First-principles data

Al4Au3TiY2 [P-4m2, No. 115] by DFT (r2SCAN) → number of electrons in occupied 4d states per Y atom 2.1, centre of gravity of the occupied Y 4d states with respect to the Fermi energy -2.14 eV, number of electrons in occupied 3d states per Ti atom 2.9, centre of gravity of the occupied Ti 3d states with respect to the Fermi energy -1.13 eV, number of electrons in occupied 5d states per Au atom 9.5, centre of gravity of the occupied Au 5d states with respect to the Fermi energy -5.61 eV
InAuS [P21/c, No. 14] by hybrid DFT (HSE06) → calculated VBM–CBM gap 1.4 eV
K3CrPu2Se6 [C2/m] by r²SCAN+rVV10 → electron effective mass m* 2.70 m_e
ZnCu4La2Ge3 [P-4m2, No. 115] by DFT (r2SCAN) → number of electrons in occupied 5d states per La atom 2.4, centre of gravity of the occupied La 5d states with respect to the Fermi energy -2.48 eV, number of electrons in occupied 4f states per La atom 0.2, centre of gravity of the occupied La 4f states with respect to the Fermi energy -1.86 eV, number of electrons in occupied 3d states per Cu atom 9.7, centre of gravity of the occupied Cu 3d states with respect to the Fermi energy -3.33 eV
AuCuNa2Te2 [P-6m2, No. 187] by r²SCAN+rVV10 → distance between the nearest gold and tellurium atoms 2.62 Å, distance between the nearest copper and tellurium atoms 2.62 Å, distance between the nearest sodium and copper atoms 3.33 Å
CdSeCl [P2/m, No. 10] by r²SCAN+rVV10 → atomic volume 27 Å³ per atom
Al4Ga4La3 [Immm, No. 71] by DFT (r2SCAN) (remark: metallic, and in good metals electrons carry most of the heat) → Pugh's ratio B/G 1.39, longitudinal acoustic velocity 5.16 km s⁻¹, shear-wave speed c_s 3.13 km s⁻¹, mean sound velocity v_m 3.45 km s⁻¹, Debye temperature 365 K, minimum phonon thermal conductivity 0.80 W/m-K
CsPO3 [Pnma, No. 62] by hybrid DFT (HSE06) → calculated VBM–CBM gap 6.7 eV
HfRhIrIn [F-43m] by DFT (r2SCAN) → calculated electronic band gap E_g with SOC included 0.00 eV
Sr5Al6 [P-6m2] by DFT (r2SCAN) → electronic density of states at the Fermi level N(E_F) 0.58 per eV per atom
Bi2SnIn6 [Amm2, No. 38] by r²SCAN+rVV10 → width of the energy range where the principal components of Re ε differ in sign 0.00 eV, average interband ε₂ between 800 and 2500 nm 81
C8H15AlN4O8P2 [P-1, No. 2] by r²SCAN+rVV10 → number of electrons in occupied 2p states per O atom 5.1, DOS-weighted average of E − E_VBM over occupied O 2p states -3.32 eV, number of electrons in occupied 2p states per N atom 3.7, DOS-weighted average of E − E_VBM over occupied N 2p states -6.11 eV, number of electrons in occupied 1s states per H atom 0.6, DOS-weighted average of E − E_VBM over occupied H 1s states -6.12 eV
Hg2KSeBr8 [P-1, No. 2] by r²SCAN+rVV10 → energy above the convex hull 85 meV/atom, cohesive energy (E_coh) 2.00 eV per atom, ρ_calc 4.83 g/cm³, ΔE_f with SOC -0.581 eV per atom
Zr2YGdSb2 [I4mm, No. 107] by r²SCAN+rVV10 → electronic density of states at the Fermi level N(E_F) 0.67 per eV per atom
TiLa2Na3S6 [C2/m, No. 12] by DFT (r2SCAN) → energy above the convex hull 56 meV/atom, cohesive energy (E_coh) 4.69 eV per atom, ρ_calc 3.48 g/cm³
FeMoTa6 [I4/mmm, No. 139] by DFT (r2SCAN) → mean Ta Bader volume 17.0 Å^3, mean Mo Bader volume 17.9 Å^3, mean Fe Bader volume 14.8 Å^3
Al8Mn4U [I4/mmm, No. 139] by DFT (r2SCAN) (remark: metallic, and in good metals electrons carry most of the heat) → Pugh's ratio B/G 1.24, longitudinal acoustic velocity 6.15 km s⁻¹, shear-wave speed c_s 3.83 km s⁻¹, mean sound velocity v_m 4.22 km s⁻¹, Debye temperature 503 K, minimum phonon thermal conductivity 1.2 W/m-K
AuPd8Se2 [Cm, No. 8] by DFT (r2SCAN) → density of states at the Fermi level with spin-orbit coupling 0.61 per eV per atom
BaCa3Mg4 [P4/mmm] by DFT (r2SCAN) → V_zz at the Ba nucleus 2.06 ×10²¹ V/m², quadrupole asymmetry parameter for barium 0.00, magnitude of the Ba quadrupole coupling constant 11.7 MHz, highest zero-field quadrupole resonance frequency of the Ba nuclei 5.87 MHz, V_zz at the Mg nucleus 0.24 ×10²¹ V/m², quadrupole asymmetry parameter for magnesium 0.82
Au2Ag [Immm, No. 71] by DFT (r2SCAN) → atomic volume 17 Å³ per atom
PdIrTi [Cmcm, No. 63] by DFT (r2SCAN) → imaginary part of the interband dielectric function at 3 eV 29, imaginary part of the interband dielectric function at 5 eV 8.7
Hf3BaN4 [P63/mmc, No. 194] by DFT (r2SCAN) → L* value 66, a* (CIELAB colour) 34, colour coordinate b* 44, C* 56
IrNb2Ti [P42/mmc, No. 131] by DFT (r2SCAN) → Drude plasma energy ħΩ_p 3.92 eV, √⟨v_F²⟩ 4.16 ×10⁵ m/s, ρλ 14.4 ×10⁻¹⁶ Ω m², min. plasma freq. 3.68 eV, maximum plasma frequency 4.35 eV, figure of merit ρλ along the optimal transport axis 11.9 ×10⁻¹⁶ Ω m²
CsMo6Te7 [R-3] by r²SCAN+rVV10 → heat of formation -0.5 eV per atom
Al2GaRu2NiHf3 [Amm2, No. 38] by DFT (r2SCAN) → unscreened free-electron (Drude) plasma energy 3.27 eV, smallest principal Drude plasma energy ħω_p 2.37 eV, lowest plasmon energy 17.21 eV, fraction of incident sunlight absorbed by an opaque specimen 44 %, visible light transmission (VLT) through a 10 nm film 22 %, width of the energy range where the principal components of Re ε differ in sign 0.00 eV
Tl3WBr6 [P21/c] by r²SCAN+U+rVV10 → distance between the nearest tungsten and bromine atoms 2.62 Å, distance between the nearest thallium and bromine atoms 3.21 Å
La2PdPt3Ga2 [P3m1] by DFT (r2SCAN) → electronic density of states at the Fermi level N(E_F) 0.44 per eV per atom
Sr2MgPtO6 [Fm-3m] by DFT (r2SCAN) → Bader partial charge averaged over Sr sites 1.64 e, Bader partial charge averaged over Mg sites 1.77 e, Bader partial charge averaged over Pt sites 1.99 e, Bader partial charge averaged over O sites -1.17 e
SnGa2La5 [I4/mcm, No. 140] by DFT (r2SCAN) → V_zz at the Ga nucleus 4.59 ×10²¹ V/m², quadrupole asymmetry parameter for gallium 0.71, magnitude of the Ga quadrupole coupling constant 19.0 MHz, highest zero-field quadrupole resonance frequency of the Ga nuclei 10.3 MHz, V_zz at the Sn nucleus -3.42 ×10²¹ V/m², quadrupole asymmetry parameter for tin 0.00
MgIr5 [R32] by DFT (r2SCAN) → imaginary part of the interband dielectric function at 3 eV 23, imaginary part of the interband dielectric function at 5 eV 7.4
Rh9Nb2Sc [P4/mmm, No. 123] by DFT (r2SCAN) → unscreened free-electron (Drude) plasma energy 5.44 eV, smallest principal Drude plasma energy ħω_p 4.94 eV, lowest plasmon energy 9.75 eV, fraction of incident sunlight absorbed by an opaque specimen 35 %, visible light transmission (VLT) through a 10 nm film 12 %, width of the energy range where the principal components of Re ε differ in sign 0.00 eV
LuK3P2 [Ibam, No. 72] by r²SCAN+rVV10 → number of electrons in occupied 3p states per K atom 6.0, DOS-weighted average of E − E_VBM over occupied K 3p states -14.57 eV, number of electrons in occupied 5d states per Lu atom 2.0, number of electrons in occupied 4f states per Lu atom 14, DOS-weighted average of E − E_VBM over occupied Lu 4f states -3.96 eV, number of electrons in occupied 3p states per P atom 4.4